Computed values

Within a collision-limit estimate on ωB97M(2)//PBE0-D3(BJ), the gas-phase reaction InF3(py) → InF3 + pyridine (py: pyridine) (remark: not checked against measurements) is found to have a log10 of the upper limit to the high-pressure-limit rate constant (s⁻¹) at 200 °C of -0.1, a log10 of the upper limit to the high-pressure-limit rate constant (s⁻¹) at 300 °C of 2.9 and a log10 of the upper limit to the high-pressure-limit rate constant (s⁻¹) at 400 °C of 5.0.

the gas-phase reaction W(CO)5(PF3) → W(CO)5 + PF3 was studied in a collision-limit estimate on PBE0-D3(BJ) (remark: not checked against measurements), where its log10 of the upper limit to the high-pressure-limit rate constant (s⁻¹) at 200 °C equals -2.5, its log10 of the upper limit to the high-pressure-limit rate constant (s⁻¹) at 300 °C equals 1.0 and its log10 of the upper limit to the high-pressure-limit rate constant (s⁻¹) at 400 °C equals 3.6.